formula; theory; remark; result
the reaction SiHBr3* → SiBr3* + H* on Mo(110); r2SCAN+rVV10//rev-vdW-DF2; "the same calculation in rev-vdW-DF2 missed its lab check; it probably has a faster way to split; the saddle is mainly another motion than the bond's breaking; further bonds break past the saddle"; "energy barrier for the surface reaction from the adsorbed initial state 0.22 eV; energy of the activated complex relative to the reactant in the gas phase -0.86 eV"
elementary step CH2* → CH* + H* at the N/Ti-terminated (100) surface of TiN; r2SCAN+rVV10//rev-vdW-DF2; the same calculation in rev-vdW-DF2 missed its lab check; energy barrier for the surface reaction from the adsorbed initial state 1.05 eV
elementary step HCHO* + * → HCO* + H* on Mo3Si(110) with Si termination; RPBE//rev-vdW-DF2; -; "energy barrier for the surface reaction from the adsorbed initial state 0.66 eV; energy of the activated complex relative to the reactant in the gas phase 0.00 eV"
SiClF* → SiCl* + F* step on the Si-terminated PtSi(011) slab (axes b < a < c); RPBE//rev-vdW-DF2; -; energy barrier for the surface reaction from the adsorbed initial state 0.76 eV
bond scission in adsorbed N2H4 to give 2 NH2* on Ni(111); r2SCAN+rVV10//rev-vdW-DF2; the same calculation in rev-vdW-DF2 missed its lab check; "energy barrier for the surface reaction from the adsorbed initial state 0.63 eV; energy of the activated complex relative to the reactant in the gas phase -0.83 eV"
the reaction SiHBr3* → SiHBr2* + Br* on Si-terminated tetragonal WSi2(112); RPBE//rev-vdW-DF2; the reactant is unbound in this method, so this means little; energy barrier for the surface reaction from the adsorbed initial state 0.52 eV
elementary step CH3CHCHC* → CH3CCHC* + H* at the Ni/Si-terminated (111) surface of NiSi; r2SCAN+rVV10//rev-vdW-DF2; the same calculation in rev-vdW-DF2 missed its lab check; energy barrier for the surface reaction from the adsorbed initial state 0.80 eV
the reaction SiC* → C* + Si* on Co/Si-terminated CoSi(100); r2SCAN+rVV10//rev-vdW-DF2; "the same calculation in rev-vdW-DF2 missed its lab check; the slab's lower magnetic state isn't used"; energy barrier for the surface reaction from the adsorbed initial state 1.05 eV